CoMgK2F6 [Fm-3m, cubic] was studied in r2SCAN+U, where its formation energy equals -3.1 eV per atom.
KMnP [P4/nmm] was studied in r2SCAN+rVV10, where its formation energy equals -0.7 eV per atom.
Within r2SCAN+U, Mn2VO4 [Cm] is found to have a density of 4.75 g/cm³ and an energy above competing phases of 69 meV/atom.
Ga3Ti2Sc3 [P6_3/mcm, hexagonal] was studied in GGA-PBE, where its formation energy equals -0.5 eV per atom.
Within r2SCAN+U, CuV2O6 [P21/c] is found to have a volume of 13 Å³ per atom.
Within r²SCAN, AlNiCe [P-62m, hexagonal] is found to have a computed band gap of 0.0 eV.
Within r²SCAN, TiSrGeO5 [Cc, monoclinic] is found to have a bulk modulus of 114 GPa.
Within r2SCAN+rVV10, TcRbF5 [C2/c, monoclinic] is found to have a computed least direct gap of 1.86 eV.